NbOI2 in C2/m / HSE06+D3 / mean I-site bond distance (CN = 2) 2.819 Å